r2SCAN meta-GGA gives vanadium at the tantalum position in AlB2-type TaB₂ (1 out of 8) an a-axis length of 3.077 Å, a c lattice constant of 3.282 Å, an avg. dopant–NN distance (12 neighbors) of 2.393 Å and a relative variation of the volume per atom of -1.545 %. r2SCAN meta-GGA predicts that indium at the gallium position in GaNiTi₄N₂ (space group P-6m2) (1 out of 4) has an a-axis length of 2.976 Å, a c lattice constant of 13.06 Å, an avg. dopant–NN distance (12 neighbors) of 2.908 Å and a relative variation of the volume per atom of 1.440 %. r2SCAN meta-GGA predicts that tellurium at the iodine position (site 2 of 3) in La₆Ge₃I₅ (space group P-1) (1 out of 10) has an a-axis length of 4.482 Å, a unit-cell parameter b of 10.06 Å, a c lattice constant of 12.13 Å, an avg. dopant–NN distance (3 neighbors) of 3.152 Å and a relative variation of the volume per atom of 0.420 %. r2SCAN meta-GGA predicts that ordered InP₀.₂₅Sb₀.₇₅ (space group R3m) has an a-axis length of 4.523 Å and a c lattice constant of 44.38 Å. r2SCAN+D3(BJ) gives WTaS₄ (space group Pmmn) an a-axis length of 3.247 Å, a unit-cell parameter b of 12.21 Å and a c lattice constant of 5.642 Å. GGA-PBEsol gives lutetium at the gadolinium position in GdCa₂O₃ (space group C2/m) (1 out of 4) an a-axis length of 5.819 Å, a unit-cell parameter b of 3.360 Å, a c lattice constant of 8.316 Å, an avg. dopant–NN distance (6 neighbors) of 2.309 Å and a relative variation of the volume per atom of -1.125 %. r2SCAN meta-GGA gives rhodium at the lead position in pyrite-type PbO₂ (space group Pa-3) (1 out of 8) an a-axis length of 5.318 Å, an avg. dopant–NN distance (6 neighbors) of 2.003 Å and a relative variation of the volume per atom of -2.734 %. GGA-PBEsol gives cadmium at the palladium position (site 2 of 3) in Ba₂Pd₄SbBi₃ (space group C222) (1 out of 12) an a-axis length of 6.853 Å, a unit-cell parameter b of 6.850 Å, a c lattice constant of 10.87 Å, an avg. dopant–NN distance (4 neighbors) of 2.918 Å and a relative variation of the volume per atom of 1.276 %. r2SCAN meta-GGA gives Lu substituting for V in scheelite-type ScVO4 (space group I41/a) (1 in 8) an a-axis length of 4.918 Å, a c lattice constant of 10.58 Å, an avg. dopant–NN distance (4 neighbors) of 2.079 Å and a relative variation of the volume per atom of 2.382 %. GGA-PBEsol gives BaMnAl3 (space group Pm-3m) an a-axis length of 4.716 Å. GGA-PBEsol gives DyOF (space group R-3m) an a-axis length of 3.786 Å, a c lattice constant of 18.90 Å, a mass density of 8.387 g/cm³, a mean NN distance of 2.304 Å and a shortest interatomic distance of 2.242 Å. As measured, DyOF (R-3m) has a = 3.819, c = 19.04 Å (rhombohedral, hexagonal axes). As measured, DyOF (phase not stated) has a density of 8.18 g/cm³. r2SCAN meta-GGA predicts that Li2MnBr5 (space group Cm) has an a-axis length of 10.36 Å, a unit-cell parameter b of 8.565 Å and a c lattice constant of 6.121 Å. r2SCAN meta-GGA gives Ba2Pd3Ga4Sn (space group C222) an a-axis length of 6.365 Å, a unit-cell parameter b of 6.368 Å and a c lattice constant of 10.98 Å. r2SCAN meta-GGA gives tin at the vanadium position in zircon-type VYO₄ (1 out of 6) an a-axis length of 7.156 Å, a c lattice constant of 6.406 Å, an avg. dopant–NN distance (4 neighbors) of 1.929 Å and a relative variation of the volume per atom of 2.464 %. r2SCAN meta-GGA predicts that Ge substituting for Si (next to 1 Ir, 1 Si and 7 Y) in Y2IrSi2 (space group C2/m) (1 in 12) has an a-axis length of 10.62 Å, a unit-cell parameter b of 4.208 Å, a c lattice constant of 10.07 Å, an avg. dopant–NN distance (9 neighbors) of 2.926 Å and a relative variation of the volume per atom of 0.316 %. r2SCAN meta-GGA gives Au₂InSb (space group Cm) an a-axis length of 7.199 Å, a unit-cell parameter b of 4.142 Å, a c lattice constant of 6.680 Å, a mass density of 11.26 g/cm³, a mean NN distance of 2.828 Å and an average bond length from Sb to its 7 closest atoms of 2.934 Å. r2SCAN meta-GGA predicts that silicon at the phosphorus position (site 2 of 2) in Hg₂Ge₂P₃As (space group C2) (1 out of 12) has an a-axis length of 12.46 Å, a unit-cell parameter b of 5.765 Å, a c lattice constant of 5.808 Å, an avg. dopant–NN distance (4 neighbors) of 2.433 Å and a relative variation of the volume per atom of 0.347 %. r2SCAN meta-GGA predicts that Mo₃Rb₂As₃ (space group P-6m2) has an a-axis length of 10.50 Å and a c lattice constant of 4.446 Å. GGA-PBEsol gives copper at the nickel position (16-fold site) in Ni₅U (space group F-43m) (1 out of 20) an a-axis length of 6.683 Å, an avg. dopant–NN distance (16 neighbors) of 2.807 Å and a relative variation of the volume per atom of 0.505 %. r2SCAN meta-GGA gives Te substituting for Si in Zn2SiO4 (space group I-42d) (1 in 4) an a-axis length of 7.091 Å, a c lattice constant of 6.621 Å, an avg. dopant–NN distance (4 neighbors) of 2.049 Å and a relative variation of the volume per atom of 4.349 %. r2SCAN meta-GGA predicts that Sn2GeSi (space group I212121) has an a-axis length of 6.067 Å, a unit-cell parameter b of 6.069 Å and a c lattice constant of 12.05 Å. r2SCAN meta-GGA gives Al₃Ga₃PSb₅ (space group Pmm2) an a-axis length of 4.275 Å, a unit-cell parameter b of 4.277 Å and a c lattice constant of 18.12 Å. r2SCAN meta-GGA gives lanthanum at the yttrium position in HfY₂N₃ (space group I4/mmm) (1 out of 10) an a-axis length of 3.391 Å, a c lattice constant of 14.34 Å, an avg. dopant–NN distance (6 neighbors) of 2.499 Å and a relative variation of the volume per atom of 1.945 %. r2SCAN meta-GGA gives chromium at the titanium position in Pt₉Ti₂Zr (space group P4/mmm) (1 out of 4) an a-axis length of 3.955 Å, a c lattice constant of 11.85 Å, an avg. dopant–NN distance (12 neighbors) of 2.793 Å and a relative variation of the volume per atom of -0.185 %. r2SCAN meta-GGA predicts that Al₂Ag₃Au₃ (space group P-62m) has an a-axis length of 7.325 Å and a c lattice constant of 2.906 Å. r2SCAN meta-GGA gives TiNbMoAl5 (space group P4/mmm) an a-axis length of 3.916 Å and a c lattice constant of 8.222 Å. r2SCAN meta-GGA predicts that Sc2TeS (space group P63/mmc) has an a-axis length of 3.852 Å, a c lattice constant of 13.10 Å, a mass density of 4.925 g/cm³, a mean NN distance of 2.681 Å and a shortest interatomic distance of 2.588 Å. r2SCAN meta-GGA predicts that Y2Ir4CuP3 (space group P-4m2) has an a-axis length of 4.041 Å and a c lattice constant of 9.798 Å. r2SCAN meta-GGA predicts that S substituting for P (site 2 of 2) in ZrP (space group R3m) (1 in 14) has an a-axis length of 3.675 Å, a c lattice constant of 19.14 Å, an avg. dopant–NN distance (6 neighbors) of 2.603 Å and a relative variation of the volume per atom of -0.307 %. r2SCAN meta-GGA predicts that platinum at a substitutional site in hcp Ni (1 out of 36) has an a-axis length of 2.455 Å, a c lattice constant of 4.097 Å, an avg. dopant–NN distance (12 neighbors) of 2.520 Å and a relative variation of the volume per atom of 1.596 %. GGA-PBEsol gives cadmium at the antimony position (3-fold site) in Sb₄Te₃ (space group R-3m) (1 out of 16) an a-axis length of 4.288 Å, a c lattice constant of 40.17 Å, an avg. dopant–NN distance (3 neighbors) of 2.901 Å and a relative variation of the volume per atom of -1.527 %. HSE06 hybrid DFT gives lead at the silicon position in HP3-SiS₂ (x_Pb = 12.5%) an a-axis length of 5.651 Å, a c lattice constant of 8.860 Å, an avg. dopant–NN distance (4 neighbors) of 2.485 Å and a relative variation of the volume per atom of 5.006 %.